Crystal	Space group	Theory	Result
IrNiCrW	Pmmm	DFT (r2SCAN)	worst-axis resistivity scaling figure of merit ρ0 × λ 11.7 ×10⁻¹⁶ Ω m²; spin polarisation of the current -17 %
Al7PdLa2	I41md	DFT (r2SCAN)	worst-axis resistivity scaling figure of merit ρ0 × λ 49.3 ×10⁻¹⁶ Ω m²
Nb5H4	I4/m	DFT (r2SCAN)	worst-axis resistivity scaling figure of merit ρ0 × λ 20.1 ×10⁻¹⁶ Ω m²
VCoGe	Pnma	DFT (r2SCAN)	worst-axis resistivity scaling figure of merit ρ0 × λ 230 ×10⁻¹⁶ Ω m²
Sn3Ni12Nb	P4/mmm	DFT (r2SCAN)	worst-axis resistivity scaling figure of merit ρ0 × λ 117 ×10⁻¹⁶ Ω m²
Zr3Si2	P4/mbm	DFT (r2SCAN)	worst-axis resistivity scaling figure of merit ρ0 × λ 15.4 ×10⁻¹⁶ Ω m²
NbTa5	Cmmm	DFT (r2SCAN)	worst-axis resistivity scaling figure of merit ρ0 × λ 5.85 ×10⁻¹⁶ Ω m²
Ga8Fe4Ca	I4/mmm	DFT (r2SCAN)	worst-axis resistivity scaling figure of merit ρ0 × λ 17.6 ×10⁻¹⁶ Ω m²; spin polarisation of the current 26 %
Mn2CrTi	P4/mmm	DFT (r2SCAN)	worst-axis resistivity scaling figure of merit ρ0 × λ 12.7 ×10⁻¹⁶ Ω m²; spin polarisation of the current 43 %
Zr5MgSc2	Amm2	DFT (r2SCAN)	worst-axis resistivity scaling figure of merit ρ0 × λ 26.0 ×10⁻¹⁶ Ω m²; spin polarisation of the current 4 %
NaPtIn5	P4/mmm	DFT (r2SCAN)	worst-axis resistivity scaling figure of merit ρ0 × λ 14.0 ×10⁻¹⁶ Ω m²
ZrNbNi6	P-6m2	DFT (r2SCAN)	worst-axis resistivity scaling figure of merit ρ0 × λ 28.6 ×10⁻¹⁶ Ω m²
ordered Sr0.5Ca0.5GaN	P4mm	DFT (r2SCAN)	worst-axis resistivity scaling figure of merit ρ0 × λ 71.4 ×10⁻¹⁶ Ω m²
AuPdLa6	I4/mmm	DFT (r2SCAN)	worst-axis resistivity scaling figure of merit ρ0 × λ 19.1 ×10⁻¹⁶ Ω m²
ZnScGe2	I4/mmm	DFT (r2SCAN)	worst-axis resistivity scaling figure of merit ρ0 × λ 18.4 ×10⁻¹⁶ Ω m²
La3Zn4Si4	Immm	DFT (r2SCAN)	worst-axis resistivity scaling figure of merit ρ0 × λ 34.2 ×10⁻¹⁶ Ω m²
Ti2Te3	R-3	r2SCAN+rVV10	worst-axis resistivity scaling figure of merit ρ0 × λ 93.6 ×10⁻¹⁶ Ω m²; spin polarisation of the current 3 %
AlAu4Ag2Ba2	I4/mmm	DFT (r2SCAN)	worst-axis resistivity scaling figure of merit ρ0 × λ 25.9 ×10⁻¹⁶ Ω m²
Al3Os2	I4/mmm	DFT (r2SCAN)	worst-axis resistivity scaling figure of merit ρ0 × λ 40.7 ×10⁻¹⁶ Ω m²
InTi4N	Cmcm	DFT (r2SCAN)	worst-axis resistivity scaling figure of merit ρ0 × λ 38.8 ×10⁻¹⁶ Ω m²; spin polarisation of the current -9 %
Cu2AcPbF8	I-4	r2SCAN+U	worst-axis resistivity scaling figure of merit ρ0 × λ 147 ×10⁻¹⁶ Ω m²; spin polarisation of the current -100 %
In9Mg2Ba3	Immm	DFT (r2SCAN)	worst-axis resistivity scaling figure of merit ρ0 × λ 33.9 ×10⁻¹⁶ Ω m²
PdY3Se2	Fddd	DFT (r2SCAN)	worst-axis resistivity scaling figure of merit ρ0 × λ 45.6 ×10⁻¹⁶ Ω m²
Y2NbRu5Si2	P4/mbm	DFT (r2SCAN)	worst-axis resistivity scaling figure of merit ρ0 × λ 41.4 ×10⁻¹⁶ Ω m²